Calculated properties

compound	symmetry	case	theory	remark	result
Rb3Mn4F12	Im-3m	-	r2SCAN	-	Curie temp. 165 K; mean-field estimate of the ordering temperature 248 K; asymptotic Curie temperature 248 K; magnon band width 58 meV; spin stiffness D 53 meV Å²; exchange stiffness constant A$_{ex}$ 1.4 pJ/m
MgRh$_{2}$IrO$_{6}$	R3	-	r2SCAN	-	rms displacement of Mg along c at 298 K 0.070 Å; root-mean-square displacement of magnesium perpendicular to the c axis at 298 K 0.068 Å; rms displacement of Rh along c at 298 K 0.052 Å; root-mean-square displacement of rhodium perpendicular to the c axis at 298 K 0.049 Å; rms displacement of Ir along c at 298 K 0.050 Å; root-mean-square displacement of iridium perpendicular to the c axis at 298 K 0.046 Å
La$_{2}$Ag$_{2}$O$_{2}$TeSe	P4mm	-	HSE06+SOC	-	intrinsic Seebeck coefficient along the a axis at 900 K -171 uV/K
C (carbon)	Fd$\bar{3}$m	substitutional P atom complexed with a substitutional P atom	HSE06	P_C–P_C(-1) is lower with its parts further apart	binding energy (positive means attraction) for Fermi energy at the conduction band edge 0.32 eV
FePd$_{3}$Cu$_{2}$	Cmmm	-	r2SCAN+SOC	-	magnetocrystalline anisotropy coefficient 0.15 MJ/m³; magnetocrystalline anisotropy (MCA) 0.076 meV per magnetic atom; μ₀H_a 0.65 T; hardness parameter κ 0.74; upper bound on (BH)_max 68 kJ/m³
rhombohedral LAO	R$\bar{3}$c	Mg-for-Al substitution complexed with an Al vacancy	HSE06	the host may rearrange around Mg_Al–v_Al(+2); a level of Mg_Al–v_Al may be missing	metastable ε(2+/+) − E$_{v}$ 0.61 eV; metastable E$_{c}$ − ε(2+/+) 4.86 eV
SrZrF$_{6}$ (strontium hexafluorozirconate)	Cmme	interstitial Sr	DD-RSH-CAM	further charges may be stable	ε(+/0) − E$_{v}$ 10.37 eV; E$_{c}$ − ε(+/0) 2.21 eV
scheelite-type calcium selenate	-	S-for-O substitution	r2SCAN with HSE06 band edges	-	ε(4+/3+) − E$_{v}$ 1.50 eV; E$_{c}$ − ε(4+/3+) 4.28 eV
Ra$_{2}$CuMn(P$_{2}$O$_{7}$)$_{2}$	P1	-	r2SCAN+U shifted to the HSE06 gap	-	direct absorption onset at α = 10 μm⁻¹ 5.09 eV
Bi$_{2}$Sn$_{3}$Te$_{2}$S$_{4}$	R$\bar{3}$m	conduction electrons	HSE06+SOC	-	maximum power factor divided by relaxation time at 300 K with a Seebeck coefficient magnitude of at least 100 μV/K 1.5 ×10¹⁰ W/(m K² s); maximum power factor divided by relaxation time at 600 K with a Seebeck coefficient magnitude of at least 100 μV/K 5.5 ×10¹⁰ W/(m K² s); maximum power factor divided by relaxation time at 900 K with a Seebeck coefficient magnitude of at least 100 μV/K 27 ×10¹⁰ W/(m K² s)
TcIr	P-6m2	193Ir Mössbauer spectrum	r2SCAN	-	Mössbauer quadrupole splitting of iridium -1.14 mm/s; electric field gradient V$_{zz}$ at Ir -7.40 ×10²¹ V/m²; quadrupole asymmetry parameter for iridium 0.00
CaCoRu$_{2}$B$_{2}$	Cmmm	-	r2SCAN	-	average Bader volume of Ca 12.0 Å³; average Bader volume of Co 12.3 Å³; average Bader volume of Ru 16.8 Å³; average Bader volume of B 8.8 Å³
Pt$_{2}$MnIn	I4/mmm	-	r2SCAN	-	electric field gradient V$_{zz}$ at Pt 7.05 ×10²¹ V/m²; quadrupole asymmetry parameter for platinum 0.00
BaNdGaO$_{4}$	P2$_{1}$2$_{1}$2$_{1}$	Gd-for-Nd substitution, growth conditions giving the lowest defect formation energy	r2SCAN with HSE06 band edges	further charges may be stable	energy of formation for net charge 0 with the electron chemical potential at the VBM 0.18 eV
SnO(SO$_{4}$)	C2/c	-	r2SCAN	-	one-dimensional r.m.s. amplitude of vibration of tin atoms at 0 K 0.033 Å; one-dimensional r.m.s. amplitude of vibration of sulfur atoms at 0 K 0.040 Å; one-dimensional r.m.s. amplitude of vibration of oxygen atoms at 0 K 0.062 Å
ScHfZn$_{2}$	P4/mmm	-	r2SCAN	-	E$_{hull}$ 18 meV atom⁻¹; atomization energy per atom 3.65 eV per atom; N(E$_{F}$) 0.61 per eV per atom; unrenormalized Sommerfeld coefficient γ$_{0}$ 5.76 mJ/(mol K²); formation energy with SOC -0.312 eV per atom
rock salt-type NaCl(001)–Bi(0001) interface	-	-	r2SCAN+rVV10	-	metal–substrate distance 3.33 Å
Ca$_{4}$AuIn	P2$_{1}$/m	197Au Mössbauer effect	r2SCAN	-	Mössbauer quadrupole splitting of gold 1.10 mm/s; electric field gradient V$_{zz}$ at Au 10.4 ×10²¹ V/m²; quadrupole asymmetry parameter for gold 0.04
Ca2LaAg	Cmcm	-	r2SCAN	-	N(E$_{F}$) 0.95 per eV per atom; unrenormalized Sommerfeld coefficient γ$_{0}$ 8.92 mJ/(mol K²)
CaYO$_{2}$(O$_{2}$)	Cm	-	GW (G₀W₀@r2SCAN)	-	computed energy band gap 2.38 eV
Ca$_{8}$Rh$_{2}$Au	Cm	197Au Mössbauer effect	r2SCAN	-	Mössbauer quadrupole splitting of gold 1.19 mm/s; electric field gradient V$_{zz}$ at Au 10.5 ×10²¹ V/m²; quadrupole asymmetry parameter for gold 0.69
Th$_{2}$CH	P3m1	-	r2SCAN	-	E$_{hull}$ 16 meV atom⁻¹; atomization energy per atom 5.95 eV per atom; N(E$_{F}$) 0.40 per eV per atom; unrenormalized Sommerfeld coefficient γ$_{0}$ 3.80 mJ/(mol K²); density 10.23 g/cm³; formation energy with SOC -0.503 eV per atom
Cr$_{2}$Ni$_{9}$Ga	P4/mmm	-	r2SCAN+SOC	-	magnetocrystalline anisotropy coefficient 0.28 MJ/m³; magnetocrystalline anisotropy (MCA) 0.11 meV per magnetic atom; μ₀H_a 2.2 T; hardness parameter κ 1.90; upper bound on (BH)_max 19 kJ/m³
ScCrIr$_{4}$Ga$_{2}$	P4/mmm	-	r2SCAN	-	Cr NQCC (absolute value) 0.420 MHz; highest nuclear quadrupole resonance frequency of chromium 0.210 MHz; electric field gradient V$_{zz}$ at Ir 14.3 ×10²¹ V/m²; quadrupole asymmetry parameter for iridium 0.03; Ir NQCC (absolute value) 283 MHz; highest nuclear quadrupole resonance frequency of iridium 141 MHz